First-principles data

| formula | space group | system | experimental value | functional | remark | result |
|---|---|---|---|---|---|---|
| ordered Hf$_{0.6}$Zr$_{0.4}$C | #12 | Hf-site Nb (Nb$_\text{Hf}$) (site 2 of 2), 1 in 9 | - | PBEsol | - | density of states within about 0.4 eV of the Fermi level 0.168 states/eV per atom |
| TaTi3Si4 | Pmmm | neutral Ti vacancy (site 1 of 3), 32-atom cell | - | PBEsol | - | mean outward shift of the defect site's first shell of neighbours -0.069 Å; largest shift of a host atom 0.108 Å |
| KYS2 | R-3m | As substituting for S, 7.14% As | - | PBE | - | net spin moment of the cell 0.999 μB; largest spin moment on one atom 0.287 μB |
| SnSb$_{2}$Te$_{4}$ | #166 | 2D form, 1 layer | - | rev-vdW-DF2 | - | electron affinity 4.45 eV |
| CuI (copper iodide) | #156 | 2D form, 2 layers | bulk CuI (zincblende, F-43m): band gap = 3.1 eV | PBEsol+D3(BJ) | - | computed smallest direct gap 2.196 eV |
| Ba$_{3}$ZnP$_{2}$S | #123 | - | - | PBE | - | volume 33.8 Å³ per atom |
| Au$_{3}$In(100) slab | #59 | 9.4 Å film | - | vdW-DF-cx | doubtful: it includes the strain energy of another functional's geometry | surface energy 1.00 J/m² |
| ordered GaP$_{0.4}$As$_{0.6}$(100) slab | #44 | 5.9 Å film | - | r2SCAN | - | surface energy 0.84 J/m² |
| ordered Cd$_{0.5}$Zn$_{0.5}$Se(11$\bar{2}$0) slab | #156 | 4.1 Å film | - | LDA | - | mean distance to the nearest neighbour 2.388 Å; distance between the film's outermost nuclei 2.673 Å; shortest distance between two atoms 2.338 Å |
| ordered GaSe$_{0.5}$S$_{0.5}$ | #187 | Ga-site Ge (Ge$_\text{Ga}$) (next to 1 Ga and 3 Se), 1 in 16 | - | LDA | doubtful: the moment doesn't fit the electron count, so bands are partly filled on this k-mesh | net spin moment of the cell 0.556 μB; largest spin moment on one atom 0.087 μB |
| CdZrO$_{3}$ (cadmium zirconate) | #161 | - | - | MACE-MPA-0 (machine-learned potential) | - | elastic constant C44 60.00 GPa; Poisson's ratio (Hill average) 0.335; longitudinal speed of sound in a polycrystal 6.211 km/s; transverse speed of sound in a polycrystal 3.096 km/s; elastic Debye temperature 434.2 K |
| Ga5AlAs6 | P3m1 | Zn substituting for Ga (site 2 of 5), 1 in 15 | - | PBEsol | - | substitution energy 0.68 eV |
| alpha-PbO2-type tin dioxide(001) slab | - | 10.6 Å film | - | LDA | - | surface energy 1.85 J/m² |
| Ag2Cu2Al | I4mm | (110) surface, 6.3 Å film | - | PBEsol | - | density of states within about 0.2 eV of the Fermi level 0.371 states/eV per atom |
| Fe$_{3}$Ga | - | (111)-oriented film, about 8 Å thick, with Ni for the outermost Fe | - | LDA | - | net magnetic moment 1.05 μB per atom |
| tetragonal BaFe2As2 | I4/mmm | (101) surface, 11.4 Å film | - | PBE | doubtful | mean distance to the nearest neighbour 2.502 Å; distance between the film's outermost nuclei 10.22 Å; shortest distance between two atoms 2.258 Å |